Simulation summary

| Formula | Space group | System | Method | Crystallographic density D_x [g/cc] | Average nearest-neighbor distance [Å] | Cell length a [Å] | c lattice constant [Å] | Mean interatomic distance between tin and its 6 nearest neighbouring atoms [Å] | Mean interatomic distance between vanadium and its 6 nearest neighbouring atoms [Å] |
|---|---|---|---|---|---|---|---|---|---|
| tetragonal VSnO4 (vanadium tin oxide) | P-421m, no. 113 | 2:2 superlattice | DFT-r2SCAN | 5.932 | 1.927 | 4.590 | 6.208 | 2.057 | 1.941 |